Calculated properties

r²SCAN gives a free-standing 0.22 nm thick (100) film of CoSi (cobalt monosilicide) (#198) (4 atomic layers, both surfaces Co/Si-terminated and cut 0.87 Å above the next Co/Si plane, T = 300 K, transport along the higher-conductivity in-plane <100> direction) (remark: not checked against measurements; the relaxation wasn't fully converged; magnetic here, unlike the bulk, perhaps spuriously; functionals differ widely on its moments) a ballistic electrical conductance per unit width with a rigid -0.2 eV shift of the Fermi level of 3.02 G₀/nm, a ballistic electrical conductance per unit width with a rigid -0.1 eV shift of the Fermi level of 3.55 G₀/nm, a ballistic electrical conductance per unit width with a rigid +0.1 eV shift of the Fermi level of 4.30 G₀/nm and a ballistic electrical conductance per unit width with a rigid +0.2 eV shift of the Fermi level of 4.37 G₀/nm.